Simulation summary

| compound | symmetry | functional | heat of formation [eV atom⁻¹] |
|---|---|---|---|
| NaLi2IrCl6 | R3 | r2SCAN | -1.5 |
| NaScPuCl6 | P-31c | r2SCAN+rVV10 | -2.4 |
| C18H15Cl2N3O2 | P-1 | r2SCAN+rVV10 | -0.1 |
| CsAgZrSe2S | P21/m | r2SCAN+rVV10 | -1.3 |
| CsRbMgI4 | P21/m | r2SCAN+rVV10 | -1.5 |
| MgRuB2 | Pnma | r2SCAN | -0.2 |
| Pt8Ga | I4/mmm | r2SCAN | -0.2 |
| TmPtSi | Pnma | r2SCAN | -1.3 |
| RbNpSnTe3 | P21/m | r2SCAN+rVV10 | -1.0 |
| Na2LaBiSe4 | P2/m | r2SCAN+rVV10 | -1.4 |
| Cs6Au5H | C2/m | r2SCAN | -0.3 |
| GaPuF6 | Fm-3m | r2SCAN+U | -3.5 |
| Ba2SrGa | P4/mmm | r2SCAN | -0.2 |
| Tl4PbBr6 | R-3c | r2SCAN+rVV10 | -1.0 |
| C6H24B2CrN2 | C2/c | r2SCAN+rVV10 | -0.1 |
| CuMn5(PO4)6 | P1 | r2SCAN+U | -2.2 |